With TASK, we obtain for O_i point defect near the interface of a-La₂O₃ on a-SiO₂ (distance to interface 1 = 5.3 Å, in a-La₂O₃, local coordination 3 La + 1 O at q = +2, 4 La at q = -2) (remark: one site in one model; a metastable level in HSE06; includes a wider rearrangement of the stack; the same calculation in HSE06 missed its lab check) a 0/-1 trap level above the valence band edge of amorphous La₂O₃ of 1.07 eV.